Formula	Case	Theory	Remark	Cu 2p3/2 BE (vs. E_F, one-point calibration to experiment) [eV]	Cu 2p3/2 binding energy shift relative to the substrate peak [eV]	Initial-state contribution to the Cu 2p3/2 core-level shift relative to the substrate peak [eV]	Final-state (screening) contribution to the Cu 2p3/2 binding energy shift from the substrate line [eV]
bare Cu(111) surface	surface Cu atom (bonded to 9 Cu, and to N of the adsorbate; 0.1 Å above the adsorbate-free surface's top heavy atom; one of 2 alike) beside intact adsorbed Me2NNH2, surface concentration Γ = 1.14 nm⁻²	r2SCAN ΔSCF on r2SCAN+rVV10 geometries	its lab check passed, but had no case like this	932.50	-0.31	-0.32	0.01